Computed values

Crystal & Space group & System & Functional & Binding energy (positive if they attract) (Ge_Al(+1) + Zn_Al(0) → Ge_Al–Zn_Al(+1)) [eV] & Binding energy (positive if they attract) (Ge_Al(+1) + Zn_Al(-1) → Ge_Al–Zn_Al(0)) [eV] & Binding energy (positive if they attract) (Ge_Al(-1) + Zn_Al(-1) → Ge_Al–Zn_Al(-2)) [eV] \\
\hline
wurtzite AlN & P63mc & Ge on Al's site next to Zn on Al's site & DFT-HSE06 & 0.11 & 0.60 & -0.23 \\